amorphous Sb26Te74 | r²SCAN+rVV10 (remark: a learned potential made the glass; this method failed its lab check; its conductivities tend to be low) | thermal conductivity (Allen-Feldman, 300 K): 0.161 W/m·K | thermal diffusivity at 300 K: 0.140 mm²/s